Computed values

r²SCAN run on Fe1 Ir2 Ti1 (No. 123) finished: mean net atomic charge of Ti from Bader analysis = 1.59 e, mean net atomic charge of Fe from Bader analysis = 0.61 e, mean net atomic charge of Ir from Bader analysis = -1.10 e
r2SCAN+rVV10 run on Bi1 Hg2 Li1 S4 (No. 121) finished: mean net atomic charge of Li from Bader analysis = 0.88 e, mean net atomic charge of Bi from Bader analysis = 1.31 e, mean net atomic charge of Hg from Bader analysis = 0.58 e, mean net atomic charge of S from Bader analysis = -0.84 e
r2SCAN+rVV10 run on Fr1 H3 Rb2 (No. 164) finished: mean net atomic charge of Fr from Bader analysis = 0.75 e, mean net atomic charge of Rb from Bader analysis = 0.78 e, mean net atomic charge of H from Bader analysis = -0.77 e
r2SCAN+U run on Fe1 Ni2 O6 Pd1 (No. 146) finished: mean net atomic charge of Ni from Bader analysis = 1.41 e, mean net atomic charge of Fe from Bader analysis = 1.91 e, mean net atomic charge of Pd from Bader analysis = 1.49 e, mean net atomic charge of O from Bader analysis = -1.03 e
r²SCAN run on Zr2RuIr3Si4 (P-4m2) finished: mean net atomic charge of Zr from Bader analysis = 1.80 e, mean net atomic charge of Ru from Bader analysis = -1.03 e, mean net atomic charge of Ir from Bader analysis = -2.64 e, mean net atomic charge of Si from Bader analysis = 1.34 e
r²SCAN run on Y4NiIr3 (Pmmm) finished: mean net atomic charge of Y from Bader analysis = 1.65 e, mean net atomic charge of Ni from Bader analysis = -1.17 e, mean net atomic charge of Ir from Bader analysis = -1.81 e
r²SCAN run on Ca2 La1 Pd9 (No. 166) finished: mean net atomic charge of Ca from Bader analysis = 1.39 e, mean net atomic charge of La from Bader analysis = 1.68 e, mean net atomic charge of Pd from Bader analysis = -0.49 e
r²SCAN run on silica (No. 46) finished: mean net atomic charge of Si from Bader analysis = 3.37 e, mean net atomic charge of O from Bader analysis = -1.68 e
r²SCAN run on Be2 Ca1 O8 P2 (No. 14) finished: mean net atomic charge of Ca from Bader analysis = 1.70 e, mean net atomic charge of Be from Bader analysis = 1.77 e, mean net atomic charge of P from Bader analysis = 3.90 e, mean net atomic charge of O from Bader analysis = -1.63 e
r²SCAN run on Au1 Cu2 Sc4 Zn1 (No. 166) finished: mean net atomic charge of Sc from Bader analysis = 1.53 e, mean net atomic charge of Cu from Bader analysis = -1.33 e, mean net atomic charge of Au from Bader analysis = -2.10 e, mean net atomic charge of Zn from Bader analysis = -1.36 e
r²SCAN run on CaIrO3-type Al2O3 (Cmcm) finished: mean net atomic charge of Al from Bader analysis = 2.59 e, mean net atomic charge of O from Bader analysis = -1.73 e
r²SCAN run on ZnMnSe2 (P3m1) finished: mean net atomic charge of Zn from Bader analysis = 0.84 e, mean net atomic charge of Mn from Bader analysis = 1.13 e, mean net atomic charge of Se from Bader analysis = -0.99 e
r²SCAN run on Ac1 F8 Na2 Y1 (No. 119) finished: mean net atomic charge of Na from Bader analysis = 0.92 e, mean net atomic charge of Y from Bader analysis = 2.41 e, mean net atomic charge of Ac from Bader analysis = 2.47 e, mean net atomic charge of F from Bader analysis = -0.84 e
r²SCAN run on Li2 Pb1 S1 Se3 Si1 (No. 8) finished: mean net atomic charge of Li from Bader analysis = 0.89 e, mean net atomic charge of Pb from Bader analysis = 1.06 e, mean net atomic charge of Si from Bader analysis = 2.38 e, mean net atomic charge of Se from Bader analysis = -1.27 e, mean net atomic charge of S from Bader analysis = -1.41 e
r2SCAN+rVV10 run on Fr5 O2 Pd1 Se1 (No. 123) finished: mean net atomic charge of Fr from Bader analysis = 0.77 e, mean net atomic charge of Pd from Bader analysis = 0.03 e, mean net atomic charge of O from Bader analysis = -1.20 e, mean net atomic charge of Se from Bader analysis = -1.46 e
r²SCAN run on hexagonal HfRuP finished: mean net atomic charge of Hf from Bader analysis = 1.71 e, mean net atomic charge of Ru from Bader analysis = -0.52 e, mean net atomic charge of P from Bader analysis = -1.19 e